Simulation summary

| crystal | symmetry | system | functional | remark | surface formation energy [J/m2] |
|---|---|---|---|---|---|
| Ga5P2Sb3(100) | Imm2 | 8.3 Å thick film | r²SCAN+SOC | doubtful: it includes the strain energy of another functional's geometry | 0.60 |
| Sc6IrCo5(010) | Cmmm | 6.6 Å thick film | hybrid DFT (HSE06) | doubtful: it includes the strain energy of another functional's geometry | 1.71 |
| Fe3As(0001) | P63/mmc | 8.4 Å thick film | r²SCAN+rVV10 | doubtful: it includes the strain energy of another functional's geometry | 1.66 |
| Pb2CdS3(001) | Cmcm | 5.8 Å thick film | hybrid DFT (HSE06) | - | 0.08 |